formula & space group & case & method & remark & ΔE$_{sub}$ [eV] \\
\hline
W$_{13}$Cr$_3$ & Amm2, orthorhombic & Ti replacing W (site 2 of 7), 1 of 26 replaced & SG4 & doubtful: it includes the strain energy of another functional's geometry & -0.71 \\
HfCoPtIn & R3m & Ge substituting for In, 1 in 8 & optPBE-vdW & doubtful: it includes the strain energy of another functional's geometry & 0.27 \\